DFT results

We ran WC on NiCuAl [Imm2] and found that its average DOS within approximately ±0.2 eV of the Fermi level is 0.477 states/eV per atom and its average electron speed at the Fermi level is 6.156 10⁵ m/s.
We ran r²SCAN+SOC on NbWAl6 [P4/mmm] (at 4 GPa) and found that its average DOS within approximately ±0.2 eV of the Fermi level is 0.384 states/eV per atom.
We ran r2SCAN meta-GGA on VSnSe4 [P3m1] and found that its average DOS within approximately ±0.2 eV of the Fermi level is 0.423 states/eV per atom, its spin polarization around the Fermi energy is 71.11 % and its maximum atom-resolved spin moment is 1.432 μ_B.
When TiCrN2 [P4/mmm] is calculated with GGA-PBEsol, the average DOS within approximately ±0.2 eV of the Fermi level is 0.403 states/eV per atom, the average electron speed at the Fermi level is 4.908 10⁵ m/s, the spin polarization around the Fermi energy is 5.66 % and the maximum atom-resolved spin moment is 2.036 μ_B.
When Co3PdSi4 [R3] is calculated with r2SCAN meta-GGA, the average DOS within approximately ±0.2 eV of the Fermi level is 0.420 states/eV per atom.
When TaGe2 [P6222] (+1.5% uniaxial strain along [0001]) is calculated with r2SCAN meta-GGA, the average DOS within approximately ±0.2 eV of the Fermi level is 0.378 states/eV per atom.
We ran LAK on Au5Sb [R32] (-0.8% biaxial strain in the (0001) plane) and found that its average DOS within approximately ±0.2 eV of the Fermi level is 0.292 states/eV per atom.
We ran DFT-LDA on ordered TaAs0.5P0.5 [Imm2] and found that its average DOS within approximately ±0.2 eV of the Fermi level is 0.143 states/eV per atom.
We ran GGA-PBEsol on TiMoN2 [P6_3/mmc] (at 12 GPa) and found that its average DOS within approximately ±0.2 eV of the Fermi level is 0.578 states/eV per atom.
We ran GGA-PBE on AgGa3 [Cmmm] and found that its average DOS within approximately ±0.2 eV of the Fermi level is 0.354 states/eV per atom and its average electron speed at the Fermi level is 11.34 10⁵ m/s.
We ran GGA-PBE on SrMgCuAs2 [P3m1] (on the lattice of SrMgCuSb2) and found that its average DOS within approximately ±0.2 eV of the Fermi level is 0.585 states/eV per atom.
When SrPbGe2O6 [P4/mmm] (+2.25% uniaxial strain along [001], other dimensions held) is calculated with GGA-PBE, the average DOS within approximately ±0.2 eV of the Fermi level is 0.017 states/eV per atom.
When MoCu [P4/nmm] is calculated with GGA-PBEsol, the average DOS within approximately ±0.2 eV of the Fermi level is 0.581 states/eV per atom, the average electron speed at the Fermi level is 4.004 10⁵ m/s, the orientationally averaged unscreened plasma frequency is 5.085 eV, the basal-plane Drude plasma energy ħω_p is 5.251 eV, the intraband plasma energy for polarisation parallel to the c axis is 4.736 eV and the product of resistivity and electron mean free path, averaged over directions is 10.19 10⁻¹⁶ Ω m².
We ran DFT-LDA on B2 CaPd and found that its average DOS within approximately ±0.2 eV of the Fermi level is 0.388 states/eV per atom, its orientationally averaged unscreened plasma frequency is 4.700 eV and its product of resistivity and electron mean free path, averaged over directions is 16.46 10⁻¹⁶ Ω m².
We ran GGA-PBE on Cd2AsCl [R-3m] (at 6 GPa) and found that its average DOS within approximately ±0.2 eV of the Fermi level is 0.200 states/eV per atom and its average electron speed at the Fermi level is 6.189 10⁵ m/s.
We ran GGA-PBEsol on Ge-IV (-3% biaxial strain in the (111) plane) and found that its average DOS within approximately ±0.2 eV of the Fermi level is 0.214 states/eV per atom, its elastic strain energy is 16.64 meV per atom and its mean in-plane stress σ∥ (positive = tensile) is -4.290 GPa.
When TiPdNi2Si4 [Pm] is calculated with DFT-LDA, the average DOS within approximately ±0.2 eV of the Fermi level is 0.564 states/eV per atom.
We ran r2SCAN meta-GGA on MoW2N3 [I4/mmm] (at 2 GPa) and found that its average DOS within approximately ±0.2 eV of the Fermi level is 0.290 states/eV per atom.
We ran AM05 on PdInSn2 [P-3m1] and found that its average DOS within approximately ±0.2 eV of the Fermi level is 0.406 states/eV per atom and its average electron speed at the Fermi level is 7.335 10⁵ m/s.
We ran rev-vdW-DF2 on WC [R3m] and found that its average DOS within approximately ±0.2 eV of the Fermi level is 0.423 states/eV per atom and its average electron speed at the Fermi level is 4.434 10⁵ m/s.
We ran GGA-PBEsol on Sn2GeSi2 [R3m] (+2% biaxial strain in the (0001) plane) and found that its average DOS within approximately ±0.2 eV of the Fermi level is 0.046 states/eV per atom, its elastic strain energy is 8.545 meV per atom and its mean in-plane stress σ∥ (positive = tensile) is 2.606 GPa.
We ran GGA-PBE on GdTl3 [Pm-3m] (remark: doubtful) and found that its average DOS within approximately ±0.2 eV of the Fermi level is 0.789 states/eV per atom and its spin polarization around the Fermi energy is -42.38 %.
We ran DFT-LDA on Ta2S5 [Cmmm] and found that its average DOS within approximately ±0.2 eV of the Fermi level is 0.560 states/eV per atom.
We ran GGA-PBEsol on InSbSe3 [R3m] (at 4 GPa) and found that its average DOS within approximately ±0.2 eV of the Fermi level is 0.389 states/eV per atom.
We ran PBE+D3(BJ) on Sb2S2Te [I4/mmm] (remark: doubtful) and found that its average DOS within approximately ±0.2 eV of the Fermi level is 0.137 states/eV per atom.
When PdNiGeSi [Pmn2_1] (-3% biaxial strain in the (001) plane) is calculated with GGA-PBE, the average DOS within approximately ±0.2 eV of the Fermi level is 0.307 states/eV per atom.
We ran DFT-LDA on CuHfTiBi3 [Pmm2] (on the lattice of CuHfTiSb3) and found that its average DOS within approximately ±0.2 eV of the Fermi level is 0.648 states/eV per atom.
We ran GGA-PBEsol on Pb2ZrNbO6 [P4/mmm] (-1.2% uniaxial strain along [100]) and found that its average DOS within approximately ±0.2 eV of the Fermi level is 0.401 states/eV per atom, its elastic strain energy is 0.336 meV per atom and its σ (uniaxial, tension positive) is -0.873 GPa.
When HfSnS4 [P-4m2] (at 3 GPa) is calculated with GGA-PBE, the average DOS within approximately ±0.2 eV of the Fermi level is 0.107 states/eV per atom.
We ran GGA-PBE on NbWAsP3 [Cm] and found that its average DOS within approximately ±0.2 eV of the Fermi level is 0.402 states/eV per atom.
We ran GFN1-xTB (tight binding) on Si2CGe [P3m1] (+1.6% biaxial strain in the (11-20) plane, other dimensions held) and found that its average DOS within approximately ±0.2 eV of the Fermi level is 0.068 states/eV per atom, its elastic strain energy is 7.331 meV per atom and its mean in-plane stress σ∥ (positive = tensile) is 4.277 GPa.
We ran PBEsol+SOC on TiWAl6 [Cmmm] and found that its average DOS within approximately ±0.2 eV of the Fermi level is 0.241 states/eV per atom.